At the r2SCAN level, Au3Hg (Pmma, No. 51) shows a ΔE_f of 0.01 eV per atom. In experiments on Au3Hg (phase not stated), the formation enthalpy is -2.5 kJ/mol.
At the r2SCAN level, VMn2Co3Ge2Si (Amm2) shows a bulk modulus B of 160 GPa.
According to r2SCAN, the (010) surface of TiRu7O16 (Immm) has an electron work function of 5.69 eV.
At the r2SCAN level, BaSi7P10 (P1) shows a cell volume per atom of 20.6 Å3/atom.
At the r2SCAN level, VMo2(02-21) surface (P-3m1, No. 164) shows an E_surf of 3.29 J/m2.
At the r2SCAN level, CoPtSi(001) surface (Pnma, No. 62) shows an electron work function of 4.86 eV.
According to r2SCAN, the (001) surface of Mg2HgCdS4 (Pmm2) has an E_surf of 0.48 J/m2.
According to anisotropic Eliashberg theory in PBEsol, rock-salt InSe (Fm-3m, No. 225) has a superconducting critical temperature T_c (anisotropic Migdal–Eliashberg) of 7.4 K.
At the r2SCAN level, Sc2HfO5 (C2/m, No. 12) shows a ΔE_f of -3.74 eV per atom.
According to r2SCAN, CaLa5 (C2/m) has a ΔE_f of 0.05 eV per atom.
According to r2SCAN, TiFeIrAl (F-43m, No. 216) has a G-modulus of 145 GPa and an elastic modulus of 359 GPa.
At the r2SCAN+rVV10 level, ordered CdIn3SnAs0.5P4.5(102) surface (P1, No. 1) shows an E_surf of 0.89 J/m2.
According to r2SCAN, rhombohedral AlF3 has a max. principal κ_L (300 K, BTE, r2SCAN) of 25.34 W m-1 K-1.
At the r2SCAN, for one domain at 0 K level, ScAl6N7 (P6_3, No. 173) shows a magnitude of the longitudinal piezoelectric coefficient d_33 along c of 8.3 pC/N.
At the PBEsol level, CsHo2Te3 (R3m) shows a smallest principal plasma frequency of 0.31 eV, a largest principal plasma frequency of 3.39 eV, a v_F (rms) of 6.01 10⁵ m/s, a ρλ of 39.0 10⁻¹⁶ Ω m², a resistivity × electron MFP, best axis of 26.1 10⁻¹⁶ Ω m² and a spin polarization P of the electric current (P < 0 for minority spin) of 0.00 %.
At the r2SCAN+rVV10 level, the (11-1) surface of Cs2TlP7 (Cc) shows an E_surf of 0.18 J/m2.
At the r2SCAN level, Hf3BN2 (Immm, No. 71) shows a volumetric mass density of 12.88 g cm⁻³, a formation energy with respect to competing phases of 10 meV/atom, a crystal binding energy relative to isolated atoms of 7.38 eV per atom and a total DOS at the Fermi energy of 0.21 per eV per atom.
According to r2SCAN, ordered ZnHf0.5Ti0.5N2 (P3m1, No. 156) has a volumetric mass density of 7.56 g cm⁻³ and a crystal binding energy relative to isolated atoms of 5.21 eV per atom.
At the r2SCAN level, CuAlOTe (P4/nmm, No. 129) shows a ΔE_f of -1.08 eV per atom.
At the HSE06 level, Sr4PtAs2 (I-42d, No. 122) shows a calculated bandgap energy of 1.49 eV.
According to r2SCAN+rVV10, Bi2Mg6Al3SbTe6 (P31m, No. 157) has a ΔE_f of -0.67 eV per atom.
At the r2SCAN level, Pt2InSbSe2 (P2_1, No. 4) shows a G-modulus of 52 GPa and an elastic modulus of 135 GPa.
At the r2SCAN+rVV10 level, ordered Cd0.5Zn0.5Sb2 (P4_1, No. 76) (temperature: 300) shows a max. principal κ_L (300 K, BTE, r2SCAN) of 4.12 W m-1 K-1, an isotropic average of the lattice thermal conductivity tensor at 300 K without isotopic disorder (phonon Boltzmann equation, r2SCAN meta-GGA) of 3.83 W m-1 K-1, a four-phonon contribution to the total scattering rate of heat-carrying phonons at 300 K (BTE, r2SCAN) of 10.5 %, a phonon mean free path at 50% cumulative lattice thermal conductivity at 300 K (BTE, r2SCAN) of 214.9 nm, a κ_ph,a (300 K, r2SCAN BTE) of 4.12 W m-1 K-1 and a lattice thermal cond. κ_latt ∥ b (T = 300 K, r2SCAN, Boltzmann eq.) of 4.12 W m-1 K-1.
At the PBEsol level, Sr6NiIn2 (P-62m, No. 189) (wavelength: 633, thickness: 10) shows an average C_abs/V of a small sphere in water (λ = 400–700 nm) of 33.5 μm² per μm³, an average C_abs/V of a small sphere in water (λ = 700–1350 nm) of 6.9 μm² per μm³ and an average interband ε_2 from 800 to 2500 nm of 33.2.
At the HSEsol level, Y2Ni2O7 (Fd-3m, No. 227) shows a calculated bandgap energy of 1.93 eV.
According to r2SCAN, Cu2In6O5Br5 (Pmmn, No. 59) has a net magnetic moment μ of 0.00 μB/atom.
According to r2SCAN+U, ZnFeOF3 (P21/m) has a largest atomic magnetic moment of 3.87 μ_B, a magnetization of 0.00 T and a min(E_non-FM) − E_FM of -90 meV per magnetic atom.
According to r2SCAN, Mg2ZnF6 (Pnnm) has a volumetric mass density of 3.80 g cm⁻³, a formation energy with respect to competing phases of 2 meV/atom and a crystal binding energy relative to isolated atoms of 4.55 eV per atom.
At the r2SCAN level, BeSi2C2 (R3m, No. 160) shows a cell volume per atom of 11.6 Å3/atom.
At the Boltzmann transport with scattering in proportion to the density of states (r2SCAN's bands fitted to HSE06's, with spin-orbit coupling) level, CsScSe2 (R-3m) (temperature: 600, bands: hse06, doping: 21) shows a Seebeck coefficient at 600 K and an electron concentration of 10²¹ cm⁻³ with a scattering rate proportional to the density of states of -41 μV K⁻¹ and a Seebeck coefficient at 600 K and a hole concentration of 10²¹ cm⁻³ with a scattering rate proportional to the density of states of 8 μV K⁻¹.
According to an independent-particle absorption spectrum (r2SCAN+rVV10, shifted to HSE06's gap), ordered MgTe0.5S0.5 (P6_3/mmc, No. 194) has a calculated offset of the absorption edge above E_g of 1.63 eV, an optical birefringence at 589 nm of 0.010 and a refractive index at 589 nm of 2.71.
At the r2SCAN level, Rb2UWSb2O12 (C2/m) shows a cell volume per atom of 16.1 Å3/atom.